First-principles data

Within r2SCAN+D3(BJ), monoclinic HS2Sb (space group C2/m, #12) is found to have an atomic volume of 21.0 Å³/atom.
Within r2SCAN, orthorhombic Al2As3B3Sb2 (space group Imm2, #44) (at 4 GPa) is found to have a minimum optical phonon frequency ω_min at the Γ point (imaginary modes negative) of 57.97 cm-1.
Within r2SCAN+D3(BJ), monoclinic STe5Zn6 (space group Cm, #8) (remark: without LO-TO splitting) is found to have a highest Γ-point phonon frequency of 282 cm-1.
Within SOGGA, YCoSi (space group P4/nmm) is found to have a calculated bandgap energy of 0.00 eV.
Within WC, TaNbMoNi (space group F-43m) (on the lattice of TaNbMoRh) is found to have a magnetic moment per atom of 0.00 μ_B/atom.
trigonal Al2As3B (space group P3m1, #156) (+3% biaxial strain in the (0001) plane) was studied in PBEsol, where its atomic volume equals 20.7 Å³/atom.
Within PET-OMat-S (machine-learned potential), trigonal AlGa2NSb2 (space group P3m1, #156) is found to have an atomic volume of 23.7 Å³/atom.
Within r2SCAN, rhombohedral ordered Cs0.5K0.5H (space group R3m, #160) is found to have an atomic volume of 26.9 Å³/atom.
Within r2SCAN, orthorhombic ordered Ba0.5Sr0.5ZrO3 (space group Imm2, #44) is found to have a mass per unit volume of 5.803 g/cc, a mean nearest-neighbour (NN) spacing of 2.203 Å, a unit cell dimension a of 5.890 Å, a lattice parameter b of 8.287 Å, a length of lattice vector c of 5.902 Å and an average distance from the Sr site to its 5 nearest neighbors of 2.657 Å.
Within PBEsol, trigonal AlBN2 (space group P3m1, #156) (+1% biaxial strain in the (0001) plane, other dimensions held) is found to have an energy relative to the unstrained structure of 2.911 meV atom⁻¹ and an average in-plane stress (tensile positive) of 5.689 GPa.
monoclinic Au2HgS3SeSi (space group Cm, #8) was studied in PBEsol+D3, where its atomic volume equals 21.2 Å³/atom.
Within HSE06+D3(BJ), Sn7GeAs8Se8 (space group P2) (at 3 GPa) is found to have a calculated E_g (direct) of 1.900 eV.
monoclinic Na2Pb2S3 (space group C2/m, #12) was studied in r2SCAN+rVV10, where its ΔE_f equals -0.94 eV atom⁻¹.
Hg2MgZn3S6 (space group Cm) (+6.75% shear strain between [001] and [010]) was studied in r2SCAN, where its energy relative to the unstrained structure equals 6.944 meV atom⁻¹ and its stress in shear equals 1.496 GPa.
Measurements on SiS2 (orthorhombic, Ibam) find a density of 2.04 g/cm³. SiS2 (space group P6322) was studied in r2SCAN, where its mass per unit volume equals 1.814 g/cc, its mean nearest-neighbour (NN) spacing equals 2.121 Å, its unit cell dimension a equals 5.939 Å, its length of lattice vector c equals 11.05 Å and its average distance from the S site to its 2 nearest neighbors equals 2.128 Å.
hexagonal HfSe (space group P-6m2, #187) (on the lattice of TiSe) was studied in HSE06, where its N(E) within ~0.2 eV of E_F equals 0.059 states/eV per atom.